Calculated properties

| Compound | Symmetry | Functional | Lowest photon energy with direct absorption coefficient α_dir ≥ 1 μm⁻¹ [eV] | Calculated energy difference ΔE (absorption onset minus band gap) [eV] | Lowest photon energy with direct absorption coefficient α_dir ≥ 10 μm⁻¹ [eV] | α_dir(589 nm) [per μm] | Ideal PCE at 0.5 μm absorber thickness (direct transitions only) [%] |
|---|---|---|---|---|---|---|---|
| K3TlCr2O8 | P-3m1 | r2SCAN shifted to the HSE06 gap | 3.60 | 0.11 | 3.60 | 0.00 | 0.8 |